1. the gas-phase ion-pair formation e⁻ + RhCp(CO)(OH2) → Rh(CO)(OH2)⁺ + Cp⁻ + e⁻: B2GP-PLYP-D3(BJ)//ωB97X-D3(BJ) (remark: not checked against measurements; a ground state's spin is unsure) thermochemical threshold energy at 0 K 8.46 eV